According to r2SCAN, a Zn(In) center in Rh3In in I4/mmm (1 in 8) has a density of states within about 0.4 eV of the Fermi level of 0.940 states/eV per atom.
At the LDA level, a Nb(Rh)[0] center in ScNbRuRh in F-43m (32-atom cell) shows a density of states within about 0.4 eV of the Fermi level of 0.713 states/eV per atom.
According to r2SCAN, a neutral Al vacancy in VCo9Al2 in P4/mmm (48-atom cell) (remark: doubtful) has a density of states within about 0.4 eV of the Fermi level of 0.713 states/eV per atom, a spin polarisation near the Fermi level of -55.60 %, a net spin moment of the cell of 45.61 μB and a largest spin moment on one atom of 1.634 μB.
According to HSE06, BaRh2SnAs in I4mm has a density of states within about 0.4 eV of the Fermi level of 0.352 states/eV per atom.